First-principles data

We ran mBEEF on orthorhombic intermetallic Cr$_3$Fe$_2$Al$_6$ (Immm, no. 71) (remark: doubtful: it includes the strain energy of another functional's geometry) and found that its energy of mixing from Fe5Al6 and Cr5Al6 in the Immm structure is 2.064 meV/atom.